First-principles data

Q: What does AM05 give for trigonal TiNbNi2Zn2 (P-3m1)?
A: The density of states within about 0.2 eV of the Fermi level is 0.437 states/eV per atom.

Q: What does r²SCAN give for Zr2Ru3IrSi3 (Amm2)?
A: The density of states within about 0.2 eV of the Fermi level is 0.460 states/eV per atom.

Task: estimate the HSE06 result for rhombohedral HfMoWC2 (R3m).
Answer: density of states within about 0.2 eV of the Fermi level 0.470 states/eV per atom

Task: estimate the vdW-DF2 result for trigonal Mo3Se4Te2 (P-3m1).
Answer: density of states within about 0.2 eV of the Fermi level 0.613 states/eV per atom

Q: What does r²SCAN give for cubic CrGe (P213) (+1% biaxial strain parallel to (001))?
A: The density of states within about 0.2 eV of the Fermi level is 0.508 states/eV per atom, the spin polarisation near the Fermi level is -49.85 %, the largest spin moment on one atom is 2.073 μB, the energy relative to the unstrained cell is 2.378 meV/atom and the mean in-plane stress, positive in tension is 2.818 GPa.

Task: estimate the r²SCAN result for orthorhombic ZrPb (Cmcm).
Answer: density of states within about 0.2 eV of the Fermi level 0.502 states/eV per atom

Task: estimate the PBEsol result for tetragonal MnPd5 (P4/mmm) (remark: not the ground state).
Answer: density of states within about 0.2 eV of the Fermi level 1.375 states/eV per atom, spin polarisation near the Fermi level 19.81 %, shear modulus (Hill average) 58.77 GPa, Young's modulus (Hill average) 159.4 GPa, elastic constant C11 279.1 GPa and elastic constant C12 105.5 GPa

Task: estimate the BLYP result for B2 LuZn (Pm-3m).
Answer: density of states within about 0.2 eV of the Fermi level 0.906 states/eV per atom and mean Fermi velocity 3.774 10⁵ m/s

Q: What does PBEsol give for tetragonal ZrPt2Cu (I4/mmm) (constrained to the TiPt2Cu lattice)?
A: The density of states within about 0.2 eV of the Fermi level is 0.348 states/eV per atom and the mean Fermi velocity is 6.022 10⁵ m/s.

Task: estimate the TM result for orthorhombic V5Al (Cmmm).
Answer: density of states within about 0.2 eV of the Fermi level 1.038 states/eV per atom

Task: estimate the PBEsol result for ScZrGe (P4/nmm).
Answer: density of states within about 0.2 eV of the Fermi level 0.786 states/eV per atom, Drude plasma energy (mean over directions) 3.342 eV, Drude plasma energy (in the basal plane) 3.706 eV, Drude plasma energy (along c) 2.456 eV, resistivity times mean free path, ρλ (mean over directions) 15.51 10⁻¹⁶ Ω m² and resistivity times mean free path, ρλ (in the basal plane) 12.98 10⁻¹⁶ Ω m²

Q: What does MS-PBEl give for cubic TiOs2Ge (Fm-3m)?
A: The density of states within about 0.2 eV of the Fermi level is 0.020 states/eV per atom.

Q: What does LAK give for tetragonal MoRuAg (I4mm)?
A: The density of states within about 0.2 eV of the Fermi level is 0.797 states/eV per atom and the mean Fermi velocity is 3.940 10⁵ m/s.

Task: estimate the HSEsol result for hexagonal LiB (P63/mmc) (constrained to the IrB lattice).
Answer: density of states within about 0.2 eV of the Fermi level 0.356 states/eV per atom and mean Fermi velocity 6.344 10⁵ m/s

Task: estimate the OFR2 result for tetragonal WMo2Ni (I4/mmm).
Answer: density of states within about 0.2 eV of the Fermi level 0.886 states/eV per atom and mean Fermi velocity 3.977 10⁵ m/s

Q: What does r2SCAN+SOC give for tetragonal V3W2Al (P4/mmm)?
A: The density of states within about 0.2 eV of the Fermi level is 0.717 states/eV per atom.

Task: estimate the r²SCAN result for monoclinic Pt4Au (C2/m).
Answer: density of states within about 0.2 eV of the Fermi level 1.359 states/eV per atom

Q: What does PBEsol give for cubic Pt3Si (Pm-3m)?
A: The density of states within about 0.2 eV of the Fermi level is 0.366 states/eV per atom, the mean Fermi velocity is 3.313 10⁵ m/s, the Drude plasma energy (mean over directions) is 2.827 eV and the resistivity times mean free path, ρλ (mean over directions) is 22.82 10⁻¹⁶ Ω m².

Task: estimate the r²SCAN result for cubic MgTiCuZn (F-43m) (+2% biaxial strain parallel to (110)).
Answer: density of states within about 0.2 eV of the Fermi level 0.510 states/eV per atom, mean Fermi velocity 4.334 10⁵ m/s, energy relative to the unstrained cell 7.953 meV/atom and mean in-plane stress, positive in tension 4.017 GPa

Task: estimate the PBEsol result for β-Sn (I41/amd) (-1.2% uniaxial strain along [100]).
Answer: density of states within about 0.2 eV of the Fermi level 0.465 states/eV per atom, mean Fermi velocity 12.83 10⁵ m/s, Drude plasma energy (mean over directions) 9.175 eV, resistivity times mean free path, ρλ (mean over directions) 8.288 10⁻¹⁶ Ω m² and uniaxial stress, positive in tension 0.154 GPa

Task: estimate the HISS result for γ-TiCu (P4/nmm) (+1.5% shear strain between [100] and [001]).
Answer: density of states within about 0.2 eV of the Fermi level 0.412 states/eV per atom, mean Fermi velocity 4.899 10⁵ m/s, energy relative to the unstrained cell 0.690 meV/atom and shear stress 1.131 GPa

Task: estimate the r²SCAN result for Ti3VC2N2 (R-3m).
Answer: density of states within about 0.2 eV of the Fermi level 0.387 states/eV per atom

Task: estimate the WC result for BaCuZn2 (R3m).
Answer: density of states within about 0.2 eV of the Fermi level 0.597 states/eV per atom and mean Fermi velocity 5.271 10⁵ m/s

Task: estimate the BEEF-vdW result for tetragonal AgCoSe2 (I-42d).
Answer: density of states within about 0.2 eV of the Fermi level 0.968 states/eV per atom and largest spin moment on one atom 1.807 μB

Task: estimate the r²SCAN result for orthorhombic WMoIrPt (Pmmm).
Answer: density of states within about 0.2 eV of the Fermi level 0.546 states/eV per atom, mean Fermi velocity 5.204 10⁵ m/s, Drude plasma energy (mean over directions) 6.214 eV and resistivity times mean free path, ρλ (mean over directions) 9.562 10⁻¹⁶ Ω m²

Q: What does WC give for tetragonal LaLiBi2 (P4/nmm) (constrained to the LaPdBi2 lattice)?
A: The density of states within about 0.2 eV of the Fermi level is 0.289 states/eV per atom.

Q: What does PBEsol give for C54-TiSi2 (uniaxially strained by -1.2% along [100])?
A: The density of states within about 0.2 eV of the Fermi level is 0.368 states/eV per atom, the energy relative to the unstrained cell is 1.929 meV/atom and the uniaxial stress, positive in tension is -3.953 GPa.

Task: estimate the optB86b-vdW result for orthorhombic K2AuBr2Cl2 (Cmmm) (-1% biaxial strain parallel to (001)).
Answer: density of states within about 0.2 eV of the Fermi level 0.418 states/eV per atom, energy relative to the unstrained cell 0.896 meV/atom and mean in-plane stress, positive in tension -0.406 GPa

Task: estimate the LDA result for WHfS4 (P-6m2).
Answer: density of states within about 0.2 eV of the Fermi level 0.216 states/eV per atom

Q: What does HSE03 give for orthorhombic Ga4NAs3 (Amm2)?
A: The density of states within about 0.2 eV of the Fermi level is 0.077 states/eV per atom.

Task: estimate the r²SCAN result for NiCu2 (I4/mmm) (on the lattice of NiAu2) (remark: doubtful: the average over energy may be far from the value at the Fermi level itself, and can even change the other way).
Answer: density of states within about 0.2 eV of the Fermi level 0.888 states/eV per atom and mean Fermi velocity 3.171 10⁵ m/s

Q: What does PBEsol give for tetragonal MgNiO2 (I41/amd) (remark: not the ground state)?
A: The density of states within about 0.2 eV of the Fermi level is 0.270 states/eV per atom, the spin polarisation near the Fermi level is -24.77 % and the largest spin moment on one atom is 1.395 μB.